DFT results

r²SCAN+D4 predicts that AgLi₃Te₄F₂₀ (space group I-4, no. 82) has an average volume per atom of 13.9 Å³ per atom.